Within r²SCAN+D4, a neutral Sb-on-In antisite (site 4 of 4) in In4Ga3As6Sb [R3m] (42-atom cell) (remark: doubtful) is found to have a total spin magnetic moment of the cell of 0.248 Bohr magnetons and a maximum local spin moment of 0.058 Bohr magnetons. Na_W (site 2 of 2) in gamma-tungsten trioxide (1/8 substitution) was studied in GGA-PBEsol (remark: doubtful: the cell isn't fully relaxed), where its total spin magnetic moment of the cell equals 1 Bohr magnetons and its maximum local spin moment equals 1.089 Bohr magnetons. Within HISS, As_Hg in stannite HgCu2GeS4 (1/4 substitution) (remark: doubtful) is found to have a total spin magnetic moment of the cell of 0.500 Bohr magnetons and a maximum local spin moment of 0.176 Bohr magnetons. Va_As^× in BeNaAs [P63/mmc, no. 194] (54-site supercell) was studied in r²SCAN+D3(BJ), where its total spin magnetic moment of the cell equals 1 Bohr magnetons and its maximum local spin moment equals 0.038 Bohr magnetons. F_O (2-fold site) in CaP2O4H4 [C2/c, no. 15] (1/16 substitution) was studied in LDA, where its total spin magnetic moment of the cell equals 1 Bohr magnetons and its maximum local spin moment equals 0.443 Bohr magnetons. Within rev-vdW-DF2, Re substituting for Ge in Ge2As2Te5 [P-3m1] (12.5% Re) (remark: doubtful: the moment doesn't fit the electron count, so bands are partly filled on this k-mesh) is found to have a total spin magnetic moment of the cell of 1.221 Bohr magnetons and a maximum local spin moment of 0.633 Bohr magnetons. Va_I^× (6-fold site) in AuCuCs2I6 [I4/mmm, no. 139] (30-site supercell) was studied in r²SCAN, where its total spin magnetic moment of the cell equals 1 Bohr magnetons and its maximum local spin moment equals 0.302 Bohr magnetons. Within r²SCAN+D3(BJ)-ATM, Xe_i^× in Cu2Li2TeO6 [C2/m, no. 12] (33-site supercell) is found to have a total spin magnetic moment of the cell of 0.000 Bohr magnetons and a maximum local spin moment of 0.643 Bohr magnetons. Within BLYP+D3, Sr substituting for K in RbKHgTe [F-43m] (1 in 8) (remark: doubtful) is found to have a total spin magnetic moment of the cell of 0.000 Bohr magnetons and a maximum local spin moment of 0.000 Bohr magnetons. Va_Mn^× (site 1 of 2) in SnMn2ZnO6 [R3, no. 146] (40-site supercell) was studied in LDA, where its total spin magnetic moment of the cell equals 25 Bohr magnetons and its maximum local spin moment equals 4.235 Bohr magnetons. Va_In^× in AlInCu2O4 [Pmma, no. 51] (32-site supercell) was studied in r²SCAN+D3(BJ)-ATM, where its total spin magnetic moment of the cell equals 3 Bohr magnetons and its maximum local spin moment equals 0.294 Bohr magnetons. Within EV93, Sn substituting for V in NiVO4 [Imma] (1 in 6) is found to have a total spin magnetic moment of the cell of 4.992 Bohr magnetons and a maximum local spin moment of 0.782 Bohr magnetons.